DFT results

At the LAK on r²SCAN geometries level, an O atom (neighbours Zn at 1.90 Å (which has 3 O), In at 2.05 Å (5 O), In at 2.23 Å (6 O); 2.97 Å from the defect) at an O vacancy (charge +1; the missing O was bonded to 1 Ga and 3 Zn; nearest metals Zn at 1.8 Å, Zn at 1.9 Å, Zn at 2.6 Å, Ga at 3.0 Å and In at 3.4 Å) in amorphous InGaZnO4 (a-InGaZnO4) (remark: a learned potential made the glass; this form is never the stable one in HSE06) shows a l = 0 component of the spin population in the atom's PAW augmentation sphere of 0.006 electrons and an α minus β p-electron population in the atom's PAW sphere of 0.083 electrons. At the r²SCAN level, sulfur interstitial at the Σ75 asymmetric grain boundary (3 -4 0)/(2 -11 10) in face-centered cubic copper, misorientation angle 52.2° (site ranked 2 of 62 from the most stable by a learned potential, 1.04 solute atoms per nm²) shows a min. S-Cu interatomic distance, d_min of 2.29 Å, a Bader partial charge on the S solute of -0.76 e and a S solute Voronoi volume of 12.5 Å^3. According to a collision-limit estimate on r²SCAN-D4//PBE0-D3(BJ), the gas-phase reaction FeCpCl(CO)2 → FeCp(CO)2 + Cl (remark: not checked against measurements) has an upper limit of log10 k∞ (k∞ in s⁻¹) at 200 °C of -14.9, an upper limit of log10 k∞ (k∞ in s⁻¹) at 300 °C of -9.3 and an upper limit of log10 k∞ (k∞ in s⁻¹) at 400 °C of -5.4. At the HSE06+D3(BJ)//r²SCAN+rVV10 level, an isolated Pd adatom on the clean p(2×2) buckled-dimer Si(100) surface (remark: the same calculation in r2SCAN+rVV10 missed its lab check on metal adatoms; D3's coefficients switch near this geometry) shows an adatom adsorption energy E_ads (gas-phase atom as zero, negative if bound) of -3.852 eV. At the RPBE//rev-vdW-DF2 level, CH3CH2CH2CH2* → CH3CH2CHCH2* + H* on Ru(10-11) shows an Ea from the adsorbed reactant of 0.22 eV. At the LC-ωPBE-D3(BJ)/SMD//B3LYP-D4 level, Si-F hydrolysis of Si(SiH3)3-F by H2O (halogen-etched Si cluster model, aqueous) (3 further explicit waters, in pure water, associative path) (remark: this method missed its lab check) shows an overall free-energy barrier ΔG‡ (25 °C, largest climb from the reactants or any earlier minimum) of 75.4 kJ/mol and a decadic logarithm of the Eyring–Polanyi rate per bond in s⁻¹ at 25 °C in neat water of -0.4. At the ωB97X-D3(BJ) level, the exit-channel complex of the gas-phase GaF3 + Si2H6 → Ga(SiH3)F2 + SiH3F silylation (singlet) shows a r_Ga–F (bond cleaved in the reaction) of 2.17 Å, a Mayer bond index of the Ga-F bond that the reaction cleaves of 0.21, an internuclear distance R(Si-Si) of the bond that undergoes scission of 5.09 Å, a breaking Si–Si bond order from Mayer analysis of 0.00, a r_Ga–Si (bond formed during the reaction) of 2.37 Å and a bond order (Mayer) of the Ga–Si bond formed on going from reactants to products of 0.96. According to r²SCAN, an In atom (bonded to 5 O; 3.60 Å from the defect) at an O vacancy holding two H (charge +2; as one H on metal and a hydroxyl; the missing O was bonded to 1 In and 2 Ga; nearest metals Ga at 1.7 Å, Ga at 2.2 Å, In at 2.4 Å, In at 3.2 Å and Ga at 3.4 Å) in amorphous oxide of In and Ga in the atomic ratio 3:1 (remark: not checked against measurements; a learned potential made the glass; includes a lasting rearrangement of the glass; without the cell's charged background, about 0.2 eV higher per unit of positive charge; with the core hole its sign may differ) has an initial-state ΔBE(In 1s) vs. the In mean in the defect-free film of -0.13 eV and an initial-state contribution to the In 1s binding energy shift, referenced to the same atom with no defect present of 0.22 eV. According to HISS, substitutional F on the O site in amorphous In-Ga-O (In:Ga = 1:2) (at an O site originally bonded to Ga at 1.86 Å, Ga at 1.87 Å, Ga at 2.06 Å, Fermi level at the conduction band minimum, against ½F2 and ½O2) (remark: a learned potential made the glass; not checked against measurements; one site in one model; includes a lasting rearrangement of the glass) has a formation energy of the defect in the -1 charge state of 1.00 eV. According to r²SCAN+rVV10, the reaction OH(surface) + HCl(g) → Cl(surface) + H2O(g) on hydroxylated bixbyite In2O3 (111) surface, bridging OH density 3.4 nm⁻², following replacement of 2.3 OH nm⁻² by Cl (1.78 nm² cell) (remark: not checked against measurements) has a coverage-averaged reaction energy, 0 → this coverage of -0.90 eV and a coverage-averaged reaction energy, 1.1 nm⁻² → this coverage of -0.76 eV. According to r²SCAN + T-matrix and Boltzmann transport, an Er-for-Ga substitution (ErGa) in hexagonal GaN (neutral, 1e20 defects/cm³, averaged over directions) (remark: this method missed its lab check) has a κ_lat at 300 K with the defects modeled as pure mass disorder of 123 W/(m K) and a κ_lat at 300 K with the defect modeled as a pure force-constant perturbation of 142 W/(m K). At the HSE06 on r²SCAN geometries level, a Ga atom (bonded to 4 O at 1.86 to 1.87 Å) in amorphous In-Ga-Zn-O (In:Ga:Zn = 1:2:1) (defect-free, quenched sample 4) (remark: such values missed their lab check; a learned potential made the glass) shows a C_Q(⁷¹Ga) of -5.0 MHz.